Compound  Symmetry  measured  Theory  E_form [eV/atom]
Sc4SnSe3  P4/nmm  -  r2SCAN+rVV10  -1.50
In17NbSb6S36  Pm  -  HSEsol  -0.57
TiS2  Pnma  TiS2 (hexagonal, P-3m1): formation enthalpy = -407.1 kJ/mol (298 K)  r2SCAN+rVV10  -1.51
HgSe  Pa-3  HgSe (F-43m): formation enthalpy = -10.4 kcal/mol (298 K)  r2SCAN+rVV10  -0.18
Ta2NiPt3  Pmmm  -  r2SCAN  -0.67
GaPO4  P2_1/c  GaPO4 (trigonal, P3121): formation enthalpy = -1413 kJ/mol, or -2.441 eV/atom  HSE06  -2.25
CaSn4Te5  C2/m  -  r2SCAN  -0.58
PdO2  Pnma  -  r2SCAN  -0.44
VGaB  Cmcm  -  r2SCAN  -0.44
In3GaGe10N16  P1  -  r2SCAN  -0.05
LaCeSn6  Fm-3m  -  r2SCAN  -0.54
KLiTh2O5  I4/mcm  -  r2SCAN  -3.22